Simulation summary

| formula | system | theory | remark | result |
|---|---|---|---|---|
| cubic RbI(110)/cubic CdTe(110) stack | - | r²SCAN+rVV10 | - | work of separation 0.20 J/m²; shortest distance across 2.92 Å; interface dipole -0.61 eV |
| interface between a-P₂O₅ and InAs | - | DFT-r2SCAN | a learned potential made the glass; this method failed its lab check | insulator density 1.923 g/cm³; insulator's optical permittivity 1.993 |
| rhombohedral LiPb(01-12)/cubic V₃Ge(100) stack | - | r²SCAN+rVV10 | - | work of separation 2.09 J/m²; shortest distance across 2.55 Å; contact potential -0.37 eV |
| P63/mmc InSe(0001) on P-3m1 MgBe2N2(0001) | - | r²SCAN+rVV10 | - | work of separation 0.32 J/m²; shortest distance across 3.03 Å; interface dipole 0.02 eV |
| ZrB₁₂/AlGaN₂(0001) Schottky junction | - | DFT-r2SCAN | - | interface energy 0.22 J/m² |
| largely disordered HfRu/a-ZrO₂ interface, interfacial oxygen 2 nm⁻² | - | DFT-r2SCAN | a learned potential made the glass; this method failed its lab check | effective work function 3.808 eV |
| Pt₇Cu/ZnS(001) Schottky junction | - | DFT-r2SCAN | - | interface energy 0.94 J/m² |
| HfIr₃/3C-SiC(110) Schottky junction | - | DFT-r2SCAN | - | interface energy 1.62 J/m² |
| rhombohedral NaTmS₂(10-14) contacted by cubic LaMg₂(100) | - | r²SCAN+rVV10 with HSE06 band edges | this method failed a lab check: a barrier's change between two metals on one substrate; 4f levels left out | electron barrier 0.35 eV; hole barrier 2.82 eV |
| C replacing Si at the interface between C49-TiSi₂(010) and Si(001) | 1.69×10¹⁴ cm⁻² | DFT-HSE06 | another sort of site lies lower; the contact is strongly strained; a lone dopant may differ; an idealized interface; the same calculation in r2SCAN failed its lab check | energy relative to the main interface site (in place of Si, in the interior of Si) 0.60 eV; energy relative to the main interface site (in place of Si, in the third atomic layer of Si) 0.27 eV; energy relative to the main interface site (as an interstitial, in the interface) -0.68 eV; energy relative to the main interface site (in place of Si, in the first atomic layer of C49-TiSi2) 0.00 eV; energy relative to the main interface site (in place of Si, in the interior of C49-TiSi2) 0.71 eV |
| Hf2Si on Si(001), with segregated C | - | r²SCAN with HSE06 band edges | this method failed its lab check | electron barrier 0.31 eV; hole barrier 0.81 eV |
| interface between a-La₀.₆Zr₀.₄O₁.₇ and AlGaAs₂ | - | DFT-r2SCAN | a learned potential made the glass; this method failed its lab check | insulator density 5.717 g/cm³; insulator's optical permittivity 4.247 |
| tetragonal AlInAs₂(001) [zincblende (100)]/chalcopyrite ZnSnSb₂(100) stack | - | r²SCAN+rVV10 | - | work of separation 0.78 J/m²; shortest distance across 2.52 Å; interface dipole -0.43 eV |
| Ga₀.₀₆₂₅Al₀.₉₃₇₅P/Al₀.₈₁₂₅Ga₀.₁₈₇₅As₀.₆₈₇₅P₀.₃₁₂₅ interface (substrate: GaAs(110)) | - | HSE06 + SOC | - | electron barrier from the first layer into the second 0.251 eV; hole barrier from the first layer into the second -0.304 eV; calculated first layer's gap 2.034 eV; calculated second layer's gap 1.981 eV |
| tetragonal Mn₂Au(001)/tetragonal WO₃(001) stack | - | r²SCAN+rVV10 | - | shortest distance across 1.98 Å; interface dipole -2.26 eV |
| HfGe/diamond(111) Schottky junction | - | r²SCAN with HSE06 band edges | this method failed its lab check | electron barrier 4.03 eV; hole barrier 1.27 eV |
| tetragonal TiAl(101)/cubic CoGa(110) stack | - | r²SCAN+rVV10 | - | work of separation 3.52 J/m²; shortest distance across 2.37 Å; contact potential -0.60 eV |
| monoclinic PbTi₃O₇(100) on a tetragonal CuGaSe₂(110) substrate | - | r²SCAN+rVV10 with HSE06 band edges | - | valence offset (film less substrate) -1.27 eV; conduction offset (film less substrate) 0.65 eV |
| β-Al1.5In0.5O3/β-Al0.75In0.5Ga0.75O3 on β-Al0.75In0.5Ga0.75O3(010) | - | a dielectric-dependent hybrid + SOC | this method failed a lab check: barrier for holes | hole barrier from the first layer into the second -0.241 eV |
| rhombohedral Al₂O₃(0001)/1L MoS₂ stack | - | r²SCAN+rVV10 | this method missed its lab check | static permittivity of the film along the normal 11.3 |
| cubic Si(100)/cubic SrN₂O₆(100) stack | - | r²SCAN+rVV10 | - | work of separation 0.70 J/m²; shortest distance across 1.88 Å; interface dipole 0.51 eV |
| rhombohedral Bi₂Se₃(0001) contacted by hexagonal Ti₂AlC(0001) | - | r²SCAN+rVV10 with HSE06 band edges | this method failed a lab check: a barrier's change between two metals on one substrate | hole barrier 0.84 eV |
| I4/mmm Ca4As2O(001) on P-4m2 InGaSb2(001) [zincblende (100)] | - | r²SCAN+rVV10 | - | work of separation 0.89 J/m²; shortest distance across 2.74 Å; interface dipole -1.34 eV |
| B2 TbMg(110)/perovskite GdScO₃(100) stack | - | r²SCAN+rVV10 | this method failed a lab check: work of separation | work of separation 2.02 J/m² |